Crystal & Case & Functional & Remark & Result \\
\hline
two α-In2Se3-type In2S3 layers, the upper one fourfold side up and the lower one fourfold side down, sliding from AbBcA BaCcB to AbBcA CbAaC stacking & anion sites in capitals, lowest plane first, at a biaxial strain of -4% & DFT (LDA) & not checked against measurements; a layer's own planes slip at some shifts, so it may keep its form only by symmetry; a change to the β form may be easier than sliding & interlayer slip barrier 16.46 meV per unit cell; interlayer sliding barrier per unit area 1.410 meV Å⁻² \\
a parallel bilayer of CdI2-type ZnBr2 sliding from AbC AbC to AbC BcA stacking & sites lettered from the bottom, anions in capitals & r2SCAN+rVV10 & not checked against measurements; rough, as the fitted sliding curve is poor & interlayer slip barrier from AbC AbC stacking 11.17 meV per unit cell; area-normalised sliding barrier from the AbC AbC stacking 0.930 meV Å⁻²; sliding barrier relative to AbC BcA stacking 10.38 meV per unit cell \\